| crystal | symmetry | system | method | remark | result |
|---|---|---|---|---|---|
| monoclinic Ti-V-Co-Ir compound TiV5Co5Ir | Cm | - | HSE06 | doubtful: it includes the strain energy of another functional's geometry | energy of mixing from Ti6Co5Ir and V6Co5Ir in the Immm structure -7.000 meV/atom |
| AlB2-type magnesium diboride | P6/mmm | F replacing B, substituted fraction x = 1/48 | GGA-PBEsol | - | density of states within about 0.4 eV of the Fermi level 0.186 states/eV per atom |
| MgZn3Ge2O8 | R-3m | - | rigid-ion Morse (force field) | - | bulk modulus 180 GPa |
| trigonal GeS7Sb4 | P-3m1 | neutral S vacancy (site 1 of 4), 36-atom cell, chemical potentials of the pure elements | SOGGA11 | doubtful: it includes the strain energy of another functional's geometry | formation energy 1.30 eV |
| Rh4Cu5 | I4/mmm | neutral Cu vacancy (next to 4 Cu and 8 Rh), 27-atom cell, Rh-rich | r²SCAN | - | formation energy 1.45 eV |
| rhombohedral potassium lanthanum bromide (K3LaBr6) | R-3 | (11-20) slab, 16.5 Å thick film | HSE06 | - | calculated band gap 4.86 eV |
| trigonal hafnium zirconium niobium sulfide (HfZr3NbS10) | P3m1 | - | r2SCAN+D3(BJ) | - | lattice constant a 3.603 Å; lattice constant c 29.21 Å |
| triclinic indium gallium aluminum arsenide (InGa3Al2As6) | P1 | Si replacing As (site 6 of 6), substituted fraction x = 1/12 | HSE06 | doubtful: it includes the strain energy of another functional's geometry | substitution energy 2.35 eV |
| orthorhombic titanium cobalt germanide (Ti2CoGe) | Pmc21 | - | GGA-PBEsol | - | formation energy -0.55 eV per atom |
| tetragonal barium platinum silicide (BaPtSi3) | I4mm | (100) slab, 4.4 Å thick film | r²SCAN | - | work function 3.41 eV |
| LiSeAsS | Cm | - | MS2 | doubtful: it includes the strain energy of another functional's geometry | formation energy -0.65 eV per atom |
| monoclinic scandium nickel silicide (Sc2Ni2Si) | C2/c | - | GGA-PBEsol | - | elastic Debye temperature 404.2 K |
| K3H2F | Immm | - | PBEsol+D3(BJ) | doubtful: it includes the strain energy of another functional's geometry | formation energy -1.12 eV per atom |
| orthorhombic MoNNa5O4 | Cmcm | S replacing N, substituted fraction x = 1/4 | mBEEF | - | calculated gap between filled and empty levels 0.939 eV |
| rhombohedral yttrium nickelate | R-3c | neutral antisite Ni on the Y sublattice, 40 atoms per supercell | HSE12s | doubtful | net spin moment of the cell 5 μB; largest spin moment on one atom 1.841 μB |
| tetragonal Sr-Ag-Zn-Sn compound Sr2Ag3Zn4Sn | P-4m2 | neutral Sr vacancy, 30-atom cell, chemical potentials of the pure elements | r²SCAN | - | formation energy 2.95 eV |
| rhombohedral copper tin chloride (Cu2SnCl6) | R3 | two-dimensional (2D) nanosheet, 4 ML | r2SCAN+D3(BJ) | doubtful | electron affinity 5.04 eV |
| tetragonal scandium ruthenium silver carbide (Sc2RuAgC) | P4/mmm | Si replacing C, substituted fraction x = 1/6 | r²SCAN | - | substitution energy 2.96 eV |
| monoclinic Ba4Cl4Si | C2/m | (010) slab, 9.3 Å thick film | GGA-PBEsol | - | electron affinity 1.91 eV |
| monoclinic indium telluride (In3Te2) | C2/m | - | mBEEF | - | density of states within about 0.4 eV of the Fermi level 0.323 states/eV per atom |
| tetragonal thulium manganese germanide (TmMn2Ge2) | I4/mmm | - | LDA (VWN) | doubtful | calculated band gap 0.00 eV |
| rhombohedral Al6C3N2 | R-3m | Fe replacing Al (next to 3 C), substituted fraction x = 1/24 | PET-OMat-S (machine-learned potential) | - | substitution energy 1.74 eV |
| tetragonal Ta-W-Cr compound Ta3W4Cr | P4/mmm | Mo replacing Cr, substituted fraction x = 1/4 | GGA-PBEsol | - | substitution energy -0.43 eV |
| AuO | P21/c | (110) surface, 7.8 Å film | r²SCAN | - | mean distance to the nearest neighbour 2.010 Å; distance between the film's outermost nuclei 6.128 Å; shortest distance between two atoms 1.955 Å |